Simulation summary

La4Zr3TiSi4 (space group I-42m, tetragonal) / TPSS (remark: doubtful: it includes the strain energy of another functional's geometry) / E_mix (ref. LaZrSi and LaTiSi, both P4/nmm): 7.477 meV/atom